Formula & Symmetry & Case & Theory & Result \\
\hline
Nb$_2$AuC & No. 166 & (10$\bar{1}$0) biaxial strain, ε = +1.5% & r2SCAN & mean density of states in a window of roughly ±0.2 eV centred on E$_F$ 0.495 states/eV per atom; avg. Fermi velocity v$_F$ 4.832 10⁵ m/s; total energy per atom referenced to zero strain 7.031 meV atom⁻¹; mean in-plane stress σ$_∥$ (positive = tensile) 5.115 GPa \\
PdAu$_5$ & No. 65 & - & PBEsol & mean density of states in a window of roughly ±0.2 eV centred on E$_F$ 0.319 states/eV per atom \\
Ti3VIn2 & P4/mmm & at 10 GPa & r²SCAN+SOC & mean density of states in a window of roughly ±0.2 eV centred on E$_F$ 0.614 states/eV per atom \\
orthorhombic ScTaIr2 & Cmmm & - & r2SCAN & mean density of states in a window of roughly ±0.2 eV centred on E$_F$ 0.674 states/eV per atom; avg. Fermi velocity v$_F$ 4.569 10⁵ m/s; direction-averaged Drude plasma frequency 5.324 eV; direction-averaged ρλ 9.571 10⁻¹⁶ Ω m² \\
TiNb$_5$ & No. 65 & external pressure of 5 GPa & r2SCAN & mean density of states in a window of roughly ±0.2 eV centred on E$_F$ 1.429 states/eV per atom \\
Ta4FeCo & I422 & - & HSE06 & mean density of states in a window of roughly ±0.2 eV centred on E$_F$ 0.656 states/eV per atom; polycrystalline shear modulus in the Voigt-Reuss-Hill approximation 49.78 GPa; E$_{VRH}$ 139.5 GPa; stiffness matrix element C11 311.9 GPa; stiffness matrix element C12 272.0 GPa; stiffness matrix element C13 141.0 GPa \\
CdPbSe$_2$ & No. 123 & - & PBEsol & mean density of states in a window of roughly ±0.2 eV centred on E$_F$ 0.171 states/eV per atom; avg. Fermi velocity v$_F$ 6.469 10⁵ m/s; polycrystalline shear modulus in the Voigt-Reuss-Hill approximation 27.08 GPa; E$_{VRH}$ 70.56 GPa; stiffness matrix element C11 94.95 GPa; stiffness matrix element C12 58.81 GPa \\
TaPd$_2$ & No. 71 & - & vdW-DF-cx & mean density of states in a window of roughly ±0.2 eV centred on E$_F$ 0.584 states/eV per atom; avg. Fermi velocity v$_F$ 5.284 10⁵ m/s \\